Calculated properties

r2SCAN gives MgGa2TiO6 (R3) a high-frequency dielectric constant ε_∞ of 4.38, an ionic dielectric constant of 13.0, an optical index n of 2.09, an optical anisotropy Δn of 0.072, a reflectivity below the band gap of 0.125 and an electronic polarizability of 12.6 Å³ per formula unit.
HSE06 gives double perovskite Ca₂MnWO₆ a high-frequency dielectric constant ε_∞ of 4.39, an optical index n of 2.09, an optical anisotropy Δn of 0.030, a reflectivity below the band gap of 0.125 and an electronic polarizability of 15.2 Å³ per formula unit.